First-principles data

orthorhombic GeRu3O8 (Immm); r²SCAN; magnetization M 0.2 Bohr magnetons per atom
cubic Mn2RuSi (F-43m); r²SCAN; magnetization M 0.0 Bohr magnetons per atom
orthorhombic Mg5Pd6Bi (Cmmm); r²SCAN; magnetization M 0.0 Bohr magnetons per atom
orthorhombic NbGaGe (Cmcm); r2SCAN+rVV10; magnetization M 0.0 Bohr magnetons per atom